Computed values

ordered In0.875Ga0.125P0.5As0.5 (Pmm2)
functional: GGA-PBE
formation energy: -0.24 eV/atom

Tl4HgVO5 (Cmcm)
functional: PBE+U
volume: 19.5 Å³/atom